DFT results

Formula & System & Theory & Remark & Mean optical dielectric constant \\
\hline
HfO2 in the tetragonal P42/nmc phase with 6.25% barium and 12.5% niobium substitution on the cation sublattice & zero pressure, one Hf26Nb4Ba2O64 SQS & r2SCAN & not checked against measurements; the tetragonal cell is distorted, and is tetragonal only on average; the cell is held, and may deform if free & 4.67 \\
tetragonal HfO2:Se (P42/nmc), 3.12% anion-site substitution & Hf32O62Se2 periodic cell, no epitaxial constraint, relaxed lattice & LDA & not checked against measurements; the tetragonal cell is distorted, and is tetragonal only on average & 5.42 \\
Sr-Ta co-doped m-Hf0.5Zr0.5O2 (P21/c), 6.25 cat% Sr and 12.5 cat% Ta & zero pressure, one Hf13Zr13Ta4Sr2O64 SQS & LDA & not checked against measurements & 5.20 \\
Hf0.5Zr0.5O2:C in the monoclinic P21/c phase, C on 3.12% of the anion sublattice, compensating V_O on 3.12% of sites & zero pressure, one Hf16Zr16C2O60 SQS & HSE06 & not checked against measurements & 4.59 \\